Calculated properties

* tetragonal YFeC [No. 131], double counting: fixed, bands: pbesol, kelvin: 600: PBEsol+DMFT at 600 K with a fixed double counting, paramagnetic paramagnet's gap by DMFT 0.0 eV, mass enhancement by DMFT 3.80, electronic heat capacity coefficient γ by DMFT, per formula unit 31.3 mJ/(mol K²), paramagnet's largest lasting local moment along one axis by DMFT 1.49 μB, largest instantaneous local moment along one axis by DMFT 2.14 μB